We ran HSE06 on r2SCAN geometries on an O vacancy (charge +1; the missing O was bonded to 3 In; nearest metals In at 2.1 Å, In at 2.3 Å, In at 2.5 Å, Ga at 3.2 Å and Zn at 3.6 Å) in reduced-density amorphous InGaZnO4 (ρ = 4.75 g cm⁻³) (remark: not checked against measurements; a learned potential made the glass; it may ionize in a larger cell; this form is never the stable one in HSE06) and found that its standard deviation of the whole ESR pattern from In, Ga and H hyperfine splittings is 224.3 mT, its standard deviation of the whole ESR pattern from In, Ga and H hyperfine splittings (without the nucleus that adds most) is 132.7 mT and its participation ratio of the spin (as a share of a cell of about 170 atoms) is 0.145.